Formula & Symmetry & Case & Theory & Remark & Result \\
\hline
SnCdTe2 & R-3m & (11-20) surface, 6.5 Å film & GGA-PBEsol & - & mean distance to the nearest neighbour 2.908 Å; distance between the film's outermost nuclei 4.483 Å; shortest distance between two atoms 2.849 Å \\
WN & P63mc & (11-20) surface, 8.7 Å film & GGA-PBEsol & - & mean distance to the nearest neighbour 1.987 Å; distance between the film's outermost nuclei 7.492 Å; shortest distance between two atoms 1.935 Å \\
(11$\bar{2}$0) Al1 Ga1 O3 surface & R3m & slab thickness = 10.8 Å & GGA-PBEsol & - & mean distance to the nearest neighbour 1.849 Å; distance between the film's outermost nuclei 10.55 Å; shortest distance between two atoms 1.704 Å \\
Al1 Cu1 & - & (10-10) film, thickness ≈ 7 Å, indexed as {211} in the underlying cubic cell, Ag substituted for the outermost Cu & GGA-PBEsol & - & mean distance to the nearest neighbour 2.499 Å; height between the outermost atoms 6.990 Å; distance from a replaced site to the nearest atom of the rest of the film 2.585 Å \\
(110) Mg3 O5 Zn2 surface & I4/mmm & slab thickness = 8.5 Å & GGA-PBEsol & - & mean distance to the nearest neighbour 2.098 Å; distance between the film's outermost nuclei 6.463 Å; shortest distance between two atoms 2.078 Å \\
TaWMo & Fmm2 & (010) surface, 9.2 Å film & GGA-PBE & - & mean distance to the nearest neighbour 2.735 Å; distance between the film's outermost nuclei 6.974 Å; shortest distance between two atoms 2.705 Å \\
As1 Nb1 Si1 & - & (100) film, approximately 10 Å thick, with N on the outermost As sites & GGA-PBEsol & - & mean distance to the nearest neighbour 2.397 Å; height between the outermost atoms 9.065 Å; distance from a replaced site to the nearest atom of the rest of the film 2.068 Å \\
(010) N2 Sc1 Y1 surface & C2/m & slab thickness = 8.3 Å & GGA-PBEsol & - & mean distance to the nearest neighbour 2.175 Å; distance between the film's outermost nuclei 6.592 Å; shortest distance between two atoms 2.042 Å \\
(110) Hg2 La1 Mg1 surface & Fm$\bar{3}$m & slab thickness = 5.3 Å & GGA-PBE & - & mean distance to the nearest neighbour 3.167 Å; distance between the film's outermost nuclei 3.247 Å; shortest distance between two atoms 3.133 Å \\
(010) Hf1 S4 Ti1 surface & Pc & slab thickness = 12.4 Å & GGA-PBE & - & mean distance to the nearest neighbour 2.397 Å; distance between the film's outermost nuclei 12.16 Å; shortest distance between two atoms 2.306 Å \\
Cr2 Ge1 Sn1 Te6 & - & sheet & GGA-PBEsol & - & mean distance to the nearest neighbour 2.656 Å; height between the outermost atoms 3.409 Å; lattice constant a 6.864 Å; mean distance from Ge to its 4 nearest neighbours 2.598 Å; mean distance from Sn to its 4 nearest neighbours 2.720 Å \\
ferrous selenide & P4/nmm & sheet, 3-layer stack & rev-vdW-DF2 & doubtful & mean distance to the nearest neighbour 2.299 Å; height between the outermost atoms 13.81 Å; mean spacing of the layers 5.501 Å \\